Simulation summary

crystal	symmetry	case	method	computed energy gap [eV]
Fr2NiCl6	Fm-3m	(110) surface, 10.9 Å film	r²SCAN	0.8
BiSbSeTe<sub>2</sub>	Cm	freestanding sheet, 1 ML	PBE0@PBE	1.8